## tetragonal Ba2O6PbTi (No. 123)
SevenNet-l3i5 (machine-learned potential) results
G_VRH: 76.54 GPa
E_Hill: 189.3 GPa
elastic modulus C11: 223.8 GPa
elastic modulus C12: 71.23 GPa
elastic modulus C13: 65.66 GPa
elastic modulus C33: 225.5 GPa